Calculations on the gas-phase ion-pair formation e⁻ + ZrCp2Me → ZrCp2⁺ + CH3⁻ + e⁻ with ωB97M-V//ωB97X-D3(BJ) (remark: not checked against measurements) yield a thermodynamic threshold (T = 0 K) of 8.10 eV.
Calculations on OH⁻ formation from InF(OH)$_2$ by gas-phase DEA with loss of neutral InF(OH) with B2GP-PLYP-D3(BJ)//ωB97X-D3(BJ) (remark: not checked against measurements) yield a thermodynamic threshold (T = 0 K) of 1.71 eV.